{"compound": "Ho(TeO3)Cl", "space_group": "Pnma, orthorhombic", "system": "(1 0 1) face, top layer O, then Te and Cl", "method": "DFT-r2SCAN", "remark": "4f levels left out", "energy of occupied surface states above the valence band maximum [eV]": 0.71, "scalar surface stress ½ Tr f (positive if tensile) [N/m]": 0.9}
{"compound": "Ga2Si2O7", "space_group": "P21/c", "system": "Al on Si's site, in the growth that favours it most", "method": "r²SCAN with HSE06 band edges", "E_f(q = 0, EF = E_VBM) [eV]": 2.21, "E_f(q = -1, EF = E_VBM) [eV]": 3.83}
{"compound": "monoclinic ZrO2", "space_group": "P21/c", "system": "Ca on Zr's site next to a vacancy of O", "method": "DFT-r2SCAN", "remark": "the host may rearrange around Ca_Zr–v_O(+2); a lower state of Ca_Zr–v_O(+2) may be missing", "metastable (+2/+1) charge transition level above the VBM [eV]": 0.40}
{"compound": "calcium difluoride", "space_group": "Fm-3m, cubic", "system": "v_Ca-v_Ca complex", "method": "DFT-HSE06", "remark": "v_Ca–v_Ca(-3) may not be converged", "total magnetic moment in charge state -3 [Bohr magnetons]": 1}
{"compound": "La3YO6", "space_group": "R-3, rhombohedral", "system": "La–Y exchange defect, charge: 0", "method": "DFT-r2SCAN", "energy required to interchange two atoms on nearby lattice sites [eV]": 0.36}
{"compound": "FeCo2B", "space_group": "Pnma, orthorhombic", "system": "(0 1 0) face, top layer FeB, then Co and, on the other side, top layer Co, then Co", "method": "DFT-r2SCAN", "mean specific surface energy [J/m²]": 2.80, "mean direction-averaged surface stress (tensile positive) [N/m]": 2.0}
{"compound": "diamond cubic Si", "space_group": "Fd-3m", "system": "interstitial Cu", "method": "DFT-HSE06", "(+1/0) charge transition level above the VBM [eV]": 1.12, "(+1/0) charge transition level below the CBM [eV]": 0.03, "lab value": "Si (Fd-3m): defect level below the conduction band = 0.15 eV (for Cu, donor, interstitial Cu)"}
{"compound": "Na2BeB2O5", "space_group": "C2/c, monoclinic", "system": "Be_i", "method": "DFT-HSE06", "(+2/0) charge transition level above the VBM [eV]": 4.58, "(+2/0) charge transition level below the CBM [eV]": 2.18, "(0/-1) charge transition level above the VBM [eV]": 6.53, "(0/-1) charge transition level below the CBM [eV]": 0.23}
{"compound": "Hf5Al3N", "space_group": "P63/mcm, hexagonal", "system": "(10-10) face, top layer Al, then Hf", "method": "DFT-r2SCAN", "Al surface-atom displacement along the outward normal, referenced to the slab center [angstrom]": 0.08}
{"compound": "SrLaAgSe2S", "space_group": "Cmcm", "system": "interstitial H", "method": "r²SCAN+rVV10 with HSE06 band edges", "(+1/-1) charge transition level above the VBM [eV]": 1.34, "(+1/-1) charge transition level below the CBM [eV]": 0.97}
{"compound": "ZnBe3Te4", "space_group": "P-43m, cubic", "system": "Al_Zn, optimal growth conditions for forming the defect", "method": "r²SCAN with HSE06 band edges", "E_f(q = +1, EF = E_VBM) [eV]": -0.85, "E_f(q = -1, EF = E_VBM) [eV]": 4.12}
{"compound": "monoclinic gallium sesquioxide", "system": "As_Ga, Wyckoff position 4i (0.34, 0, 0.19)", "method": "DD-RSH-CAM", "remark": "further charges may be stable", "(+2/0) charge transition level above the VBM [eV]": 4.09, "(+2/0) charge transition level below the CBM [eV]": 1.64}
{"compound": "NaAg2OsBr8", "space_group": "P2/m, monoclinic", "method": "r²SCAN+rVV10", "depth of the monolayer conduction band minimum below the vacuum level [eV]": 6.27, "layer thickness d (between outermost atomic centres) [angstrom]": 3.26, "d_interlayer (bulk) [angstrom]": 5.91, "min. interlayer contact length [angstrom]": 3.57}
{"compound": "In0.633Sc0.367N", "space_group": "P63mc, hexagonal", "system": "statistically disordered mixed crystal", "method": "DFT-HSE06", "calculated band-gap energy [eV]": 2.2}
{"compound": "Co2Ni7", "space_group": "P-31m, trigonal", "system": "(10-11) face, top layer CoNi2, then 3 Ni", "method": "DFT-r2SCAN", "local moment on the nickel atoms nearest the surface [Bohr magnetons]": 0.88, "local moment on the cobalt atoms nearest the surface [Bohr magnetons]": 2.15}
{"compound": "A15 V3Co", "system": "(1 0 0) face, top layer V2Co, then V", "method": "DFT-r2SCAN", "work function φ [eV]": 4.6}